{"formula": "Ba7Cu8PdSi16O48", "sg": "P1, No. 1", "xc": "HSE06", "remark": "the magnetic order is undecided", "net magnetization [μB/atom]": 0.00}
{"formula": "BaAu2SnSe4", "sg": "P-421c, No. 114", "xc": "r2SCAN", "net magnetization [μB/atom]": 0.00}
{"formula": "ScSb5O14", "sg": "P-1", "xc": "r2SCAN", "net magnetization [μB/atom]": 0.00}
{"formula": "Ta4Co3Au2", "sg": "I4/mmm, No. 139", "xc": "r2SCAN", "remark": "the magnetic order is undecided", "net magnetization [μB/atom]": 0.57}